* As at the Σ7 (321)[1̄11] STGB of bcc Mo, Mo substitutional site, 1.8 Å off the boundary plane, 1 solute/0.93 nm²: r2SCAN meta-GGA (remark: this method missed its lab check) impurity segregation energy with respect to the substitutional position in bulk Mo (negative = attractive) -1.19 eV